r²SCAN on HSE06 geometries predicts that a defect pair of aluminum at the silicon position and aluminum at the silicon position (Al_Si–Al_Si) in HfSiO4 (space group I4_1/amd) (charge -1, spin 1/2, about Cs symmetry) (remark: this charge is never the stable one) has a net spin on all the Al atoms of -0.01 electrons, a net spin on all the Hf atoms of -0.03 electrons, a net spin on all the O atoms of 1.04 electrons and a net spin on all the Si atoms of 0.00 electrons. HSE06 on r²SCAN+rVV10 geometries gives polar orthorhombic (Pca21) ZrO2 with Be on 3.12% of the cation sites and compensating vacancies on 1.56% of the O sites ((111) film at +2% biaxial strain, one quasi-random Zr31BeO63 cell, uniform polarization reversal with the polar and spacer layers swapping roles) (remark: not checked against measurements) a switching barrier of 26.1 meV per formula unit. harmonic transition-state theory on RPBE//rev-vdW-DF2 predicts that CH3OH* → CH3O* + H* on Ru(0001) with 1.9 nm⁻² of preadsorbed 1,3-cyclohexadiene (1.59 nm² cell, chd: 1,3-cyclohexadiene) (remark: any barrier to entering the layer is left out) has a log10 of the reaction probability per collision from the gas (300 °C, if the layer doesn't block it) of -9.1. DD-PBE0 on HSE06 geometries predicts that lead at the hafnium position (Pb_Hf) in monoclinic HfO2 (charge +1, spin 1/2, about C1 symmetry, nucleus: Hf with 7 O at 2.04 to 2.22 Å, 2.17 Å from the atom with the most spin) (remark: the isotropic part lacks core polarization) has an isotropic ¹⁷⁷Hf hyperfine coupling a of -15.7 MHz and an axial ¹⁷⁷Hf hyperfine coupling b (A∥ = a + 2b) of -0.66 MHz. DFT-PBEsol gives the band of the antisymmetric C-H stretch of CH3 bonded to N (the lower in wavenumber of 2 such; one mode per cell) at the reacting site after the step SiMe3(NMe2) → SiMe3* + NMe2* on bare m-ZrO2(-111) (1.3 nm² cell) (remark: the product may have lower forms) a mean length of the stretching bonds of 1.110 Å. DFT-PBEsol predicts that a single V adatom on Pd(100) has a distance to the nearest Pd atom (at the easiest hop's saddle) of 2.17 Å, a height above the clean surface's outermost atom (at the easiest hop's saddle) of 1.42 Å, a Bader charge (at the easiest hop's saddle) of 0.96 e and a magnitude of its Hirshfeld spin moment (at the easiest hop's saddle) of 1.73 μB. RPBE on rescaled r²SCAN geometries predicts that a free-standing 2.95 nm thick (001) film of NbAs (space group I41md) (20 atomic layers, unlike faces with the top one Nb-terminated, with 8.3 H atoms/nm² adsorbed in an ordered layer on the top face) (remark: not checked against measurements) has an adsorption energy per H atom (against ½ H2, negative if bound, without zero-point energy) of -0.58 eV. DFT-PBEsol predicts that the band of the O-H stretch of OH bonded to Hf (2 modes per cell) at the reacting site before the step O-Hf(NEtMe)(OH)2* + H2O → O-Hf(OH)3* + HNEtMe (earlier: Hf(NEtMe)4 binds at O-H and loses NEtMe as HNEtMe, then H2O replaces the grafted group's NEtMe with OH, releasing HNEtMe (twice)) on α-cristobalite SiO2(101) with 4.9 single silanols per nm² (1.6 nm² cell) (remark: not checked against measurements; rough, from few k-points) has an infrared intensity (per cell, summed over both in-plane directions) of 180 km/mol. r²SCAN+rVV10 predicts that a slab model of the orthorhombic Pca21 Hf0.5Zr0.5O2 (101) surface (free-standing, 8 cation layers) (polar axis c, Hf and Zr in alternate planes, with 3 HCl taken up on each face per 37 Å² cell) (remark: not checked against measurements) has an energy of the crystal that it was cut from relative to the bulk monoclinic (P21/c) phase of 38.7 meV per cation. r²SCAN+rVV10 predicts that a polar orthorhombic Hf0.5Zr0.5O2(111) thin film (space group Pca2_1) with iridium (111) top and bottom electrodes shorted together (6 cation planes thick, ordered alloy, fcc Ir strained to fit the film, abrupt single-domain model, polarization counted from cubic fluorite, polarized from bottom to top, with one O vacancy just above cation plane 4 from the bottom (by its place in the cubic fluorite), on a site that is threefold in the bulk, one per 45 Å², neutral cell) (remark: not checked against measurements; the defect may be spread over several sites) has a number of electrons that the defect gives the bottom electrode's own atoms (Bader) of 0.81 and a number of electrons that the defect gives the top electrode's own atoms (Bader) of 0.09. transition-state theory on rev-vdW-DF2//r²SCAN+rVV10 predicts that the reaction GeH3SiH3(g) + H* → SiH3* + GeH4(g) (exchange with a surface group; the two bonds swap partners) at a surface Ge atom on hydrogen-passivated germanium (110) surface (1.36 nm² cell) (remark: not checked against measurements) has a log10 of the rate of crossing the barrier in s⁻¹ (from the gas at 1 Torr, per free site, 300 °C) of -13.6, a log10 of the rate of crossing the barrier in s⁻¹ (from the gas at 1 Torr, per free site, 400 °C) of -11.2, a log10 of the rate of crossing the barrier in s⁻¹ (from the gas at 1 Torr, per free site, 500 °C) of -9.4, a log10 of the rate constant of crossing the barrier in s⁻¹ (from the adsorbed state, 300 °C) of -4.6, a log10 of the rate constant of crossing the barrier in s⁻¹ (from the adsorbed state, 400 °C) of -2.1 and a log10 of the rate constant of crossing the barrier in s⁻¹ (from the adsorbed state, 500 °C) of -0.2. r²SCAN+rVV10//rev-vdW-DF2 gives the reaction Al(Me-amd)(CH3)2* → Al(CH3)2* + Me-amd* on Al/Cu-terminated θ-CuAl2(101) (Me-amd: N,N'-dimethylacetamidinate) (remark: the same calculation in rev-vdW-DF2 missed its lab check; the top lies below the separated reactants or products) an activation barrier from the adsorbed reactant of 0.09 eV and an energy of the transition state relative to the gas-phase reactant of -1.52 eV.